compound, case, functional, remark, top zone-centre optical mode [cm^-1]
D022 vanadium trialuminide, -0.8% uniaxial strain along [100], MACE-MPA-0 (machine-learned potential), without LO-TO splitting, 333